First-principles data

- hexagonal VNbC2 [P-6m2], neutral Nb on the vanadium site, supercell of 36 atoms: DFT (PBEsol) (remark: doubtful) net μ_spin per cell 0.620 Bohr magnetons
- cubic Si5Ge3 [P-43m], substitutional In impurity at the Si site (next to 4 Si), 20% In-doped: PBEsol0 (remark: doubtful) net μ_spin per cell 0.110 Bohr magnetons, maximum atom-resolved spin moment 0.014 Bohr magnetons
- rhombohedral WMoS3Se [R3m], substitutional Sb impurity at the Se site, (0001) biaxial strain ε_∥ = -1.5% (ordered-cell indexing), 1 of 4 sublattice sites: rSCAN (remark: doubtful: the moment doesn't fit the electron count, so bands are partly filled on this k-mesh) net μ_spin per cell 0.758 Bohr magnetons, maximum atom-resolved spin moment 0.095 Bohr magnetons
- Mg3Zn5S8 [Pm], neutral Mg vacancy (site 3 of 3), 32-atom cell: DFT (PBEsol) (remark: doubtful: the moment doesn't fit the electron count, so bands are partly filled on this k-mesh) net μ_spin per cell 1.013 Bohr magnetons, maximum atom-resolved spin moment 0.229 Bohr magnetons
- trigonal Pb3Se2Te [P-3m1], substitutional Ga impurity at the Pb site (next to 3 Se and 3 Te), biaxially strained by -1.5% in the (0001) plane ({111} in cubic notation), 16.7% replaced by gallium: DFT (PBE) (remark: doubtful) net μ_spin per cell 0.240 Bohr magnetons, maximum atom-resolved spin moment 0.037 Bohr magnetons
- trigonal CdZn5O6 [P3m1], substitutional Cu impurity at the Zn site (site 1 of 5), 1 of 15 replaced: PBE+U net μ_spin per cell 1 Bohr magnetons, maximum atom-resolved spin moment 0.746 Bohr magnetons
- cubic Ba2ZrTiO6 [Fm-3m], substitutional vanadium impurity at the Zr site, 1 of 4 replaced: DFT (PBE) net μ_spin per cell 1 Bohr magnetons, maximum atom-resolved spin moment 0.807 Bohr magnetons
- CuAu-ordered Ga2PAs [P-4m2], neutral P self-interstitial, supercell of 32 atoms: DFT (PBE) net μ_spin per cell 0.938 Bohr magnetons, maximum atom-resolved spin moment 0.287 Bohr magnetons
- β-zirconium chloronitride, substitutional S impurity at the Cl site, 1 of 8 replaced: LAK net μ_spin per cell 0.963 Bohr magnetons, maximum atom-resolved spin moment 0.209 Bohr magnetons
- tetragonal Na2BrF [P4/mmm], substitutional O impurity at the Br site, 1 of 8 replaced: TPSS net μ_spin per cell 1 Bohr magnetons, maximum atom-resolved spin moment 0.852 Bohr magnetons
- trigonal Zn3SSe2 [P3m1], substitutional As impurity at the S site, 1 of 4 replaced: r2SCAN meta-GGA (remark: doubtful) net μ_spin per cell 0.444 Bohr magnetons, maximum atom-resolved spin moment 0.092 Bohr magnetons
- trigonal TiSnSe4 [P3m1], neutral Ti self-interstitial, supercell of 24 atoms: DFT (PBEsol) (remark: doubtful: the moment doesn't fit the electron count, so bands are partly filled on this k-mesh) net μ_spin per cell 1.314 Bohr magnetons, maximum atom-resolved spin moment 0.313 Bohr magnetons
- monoclinic LuScSi2O7 [C2], neutral Lu self-interstitial, supercell of 33 atoms: rev-vdW-DF2 net μ_spin per cell 1 Bohr magnetons, maximum atom-resolved spin moment 0.209 Bohr magnetons
- BC8, sheet, middle pair: DFT (PBE) (remark: doubtful) net μ_spin per cell 0.222 Bohr magnetons, maximum atom-resolved spin moment 0.046 Bohr magnetons, defect–defect interaction energy (negative if attractive) 0.380 eV
- Na3Cl2I [P-3m1], neutral H interstitial, under +2.4% of biaxial strain in the (0001) plane (on the ordered crystal's own axes), 24-atom cell: DFT (PBE) net μ_spin per cell 1 Bohr magnetons
- GaAl5P6 [Cm], Sn substituting for P (site 2 of 6), 1 in 18: DFT (PBE) (remark: doubtful: the moment doesn't fit the electron count, so bands are partly filled on this k-mesh) net μ_spin per cell 0.775 Bohr magnetons, maximum atom-resolved spin moment 0.171 Bohr magnetons
- hexagonal InGaSe2 [P-6m2], substitutional Pb impurity at the In site, 1 of 8 replaced: revPBE+D3(BJ) (remark: doubtful: the moment doesn't fit the electron count, so bands are partly filled on this k-mesh) net μ_spin per cell 0.736 Bohr magnetons, maximum atom-resolved spin moment 0.242 Bohr magnetons
- cubic strontium titanium trioxide, substitutional vanadium impurity at the Ti site, 12.5% V-doped: DFT-LDA (remark: doubtful) net μ_spin per cell 0.333 Bohr magnetons, maximum atom-resolved spin moment 0.264 Bohr magnetons
- cubic niobium iron antimonide [F-43m], substitutional W impurity at the Nb site, 1 of 8 replaced: r2SCAN meta-GGA (remark: doubtful) net μ_spin per cell 0.258 Bohr magnetons, maximum atom-resolved spin moment 0.118 Bohr magnetons
- cubic perovskite potassium trifluoromanganate [Pm-3m], substitutional Cs impurity at the K site, 1 of 8 replaced: DFT (PBEsol) net μ_spin per cell 0.000 Bohr magnetons, maximum atom-resolved spin moment 4.369 Bohr magnetons
- hexagonal TiSiC2 [P63mc], substitutional P impurity at the C site (next to 1 Si and 3 Ti), 1 of 16 replaced: DFT (PBE) net μ_spin per cell 0.985 Bohr magnetons, maximum atom-resolved spin moment 0.151 Bohr magnetons
- monoclinic Al3AsSb2 [Cm], neutral vacancy on the Sb sublattice, biaxially strained by -1% in the (001) plane, cell of 30 atoms: DFT (PBE) (remark: doubtful) net μ_spin per cell 0.250 Bohr magnetons, maximum atom-resolved spin moment 0.032 Bohr magnetons
- titanous chloride, substitutional Sn impurity at the Ti site in a sheet, 12.5% Sn-doped: RPBE net μ_spin per cell 6 Bohr magnetons, maximum atom-resolved spin moment 0.753 Bohr magnetons
- tetragonal Al4PSbAs2 [I-4], neutral vacancy on the As sublattice (site 2 of 2), supercell of 32 atoms: DFT (PBEsol) (remark: doubtful: the moment doesn't fit the electron count, so bands are partly filled on this k-mesh) net μ_spin per cell 0.849 Bohr magnetons, maximum atom-resolved spin moment 0.029 Bohr magnetons